formula	system	theory	⟨d(O–Mo)⟩ over 3 Mo neighbors of the defect O [Å]
2H-MoS2	complex formed by an O-for-S substitution and a Cl-for-S substitution (OS–ClS), 2H polytype, at the measured lattice, charge +1, C3v symmetry	RPBE	2.067